When CsBeVTe₃ (P2₁/m, monoclinic) is calculated with r2SCAN+rVV10, the electron effective mass m* is 3.70 m0. When TlInSiS4 (Pnma) is calculated with r2SCAN+rVV10, the electron effective mass m* is 0.94 m0. When C₁₅H₁₂ClNO₅ (P-1, triclinic) is calculated with r2SCAN+rVV10, the electron effective mass m* is 5.20 m0. When nickel diselenite (NiSe₂O₅) (Pbcn, orthorhombic) is calculated with r2SCAN+U, the electron effective mass m* is 1.30 m0. We ran r2SCAN on LuCu₃S₃ (R-3, rhombohedral) and found that its electron effective mass m* is 0.67 m0. We ran r2SCAN on Ce₃NbO₄S₃ (Pbam, orthorhombic) and found that its electron effective mass m* is 2.20 m0. When Co₅AlO₈ (R-3m, rhombohedral) is calculated with r2SCAN+U, the electron effective mass m* is 1.10 m0. When Ag₂HgOCl₂ (Cmc2₁, orthorhombic) is calculated with r2SCAN, the electron effective mass m* is 0.46 m0. When LaMnGaO₅ (Pbam, orthorhombic) is calculated with r2SCAN+U, the electron effective mass m* is 3.70 m0. When Cs₂MoBr₂Cl₄ (I4/mmm, tetragonal) is calculated with r2SCAN+U+rVV10, the electron effective mass m* is 3.50 m0. We ran r2SCAN on RbV₂O₄(IO₃)₃ (Ima2, orthorhombic) and found that its electron effective mass m* is 5.10 m0. When KBaTaO₄ (I4mm, tetragonal) is calculated with r2SCAN, the electron effective mass m* is 0.48 m0.